DFT results

germanium monoarsenide, two-dimensional (2D) nanosheet by vdW-DF-cx => EA 3.9 eV
(100) Si2CGe surface in Pmn21, No. 31, 8.2-Å-thick slab by PBE+D3(BJ) => EA 4.5 eV
(010) NaLiSb2Se4 surface in Cm, No. 8, 8.6-Å-thick slab by SCAN => EA 4.6 eV
(110) cubic tripotassium antimonide surface, 11.9-Å-thick slab by PW91 => EA 2.3 eV; vs experiment: K3Sb (cubic, Fm-3m): electron affinity 0.9 eV (p-type)
(010) silicon(IV) oxide surface in Pna21, No. 33, 14.1-Å-thick slab by HSE06@PBE => EA 3.7 eV; vs experiment: SiO2 (amorphous): electron affinity 0.9 eV (300 K, approximate)
(100) SnGeO4 surface in Cmmm, No. 65, 6.5-Å-thick slab by vdW-DF-cx => EA 7.1 eV
(010) Ga3AlAs4 surface in Cm, No. 8, 10.2-Å-thick slab by PW91 => EA 4.2 eV
(11-20) CdZnSSe surface in R3m, No. 160, 8.1-Å-thick slab by DFT-PBEsol => EA 4.1 eV